HSE run on Hf2FeCu (P4/mmm) finished: formation enthalpy = 0.1 eV/atom
r²SCAN run on TiVB2 (P21/c) finished: formation enthalpy = -0.9 eV/atom
BLYP run on Cd4HfSc3 (P4/mmm) finished: formation enthalpy = -0.2 eV/atom
PET-OMat-S (machine-learned potential) run on Ti3Al (Pm-3n) finished: formation enthalpy = -0.2 eV/atom [lab value: Ti3Al (P63/mmc): formation enthalpy -101.2 kJ/mol (from fcc Al and alpha-Ti)]
GGA-PBEsol run on CsNa2O4P (I-42m) finished: formation enthalpy = -2.2 eV/atom
GGA-PBEsol run on Co2Ni3Si10 (Immm) finished: formation enthalpy = -0.5 eV/atom
r²SCAN run on CoHf2V3 (R-3m) finished: formation enthalpy = -0.2 eV/atom
PET-OMat-S (machine-learned potential) run on Cl3HfK (P63/mmc) finished: formation enthalpy = -1.6 eV/atom
optB86b-vdW run on Mo4NiGaS8 (F-43m) (remark: doubtful: it includes the strain energy of another functional's geometry) finished: formation enthalpy = -0.9 eV/atom
GGA-PBEsol run on Cl6GeSr (R-3m) finished: formation enthalpy = -1.4 eV/atom
r²SCAN run on CoSnTe (P21/c) finished: formation enthalpy = -0.1 eV/atom
LAK run on D022 titanium trialuminide finished: formation enthalpy = -0.4 eV/atom [lab value: formation enthalpy -146.44 kJ/mol, or -0.37944 eV/atom (298 K)]